According to a fit to the RPA's screening (on r²SCAN's bands), TeO3 [Im-3, #204] has an inverse range of the screening of 1.39 Å⁻¹.

At the a fit to the RPA's screening (on r²SCAN's bands) level, SrNiTeO6 [P312, #149] shows an inverse range of the screening of 1.36 Å⁻¹.